DFT results

Crystal	Case	Method	Remark	EIS − [E(DB⁰) + E(H₂, gas) + E(h⁺ at Ge VBM)] [eV]	ΔE of the final state (reference: dangling bond alone at q = 0, free H₂, one hole at the Ge VBM) [eV]
near-interface Ge dangling bond with three Ge back-bonds at GeO₂/Ge(001)	0.9 Å into the Ge from interface 1, total charge +1, reaction: Ge-H + H on an anion → bare Ge + H2	HSE06	one path at one site in one model; not checked against measurements	-0.91	0.45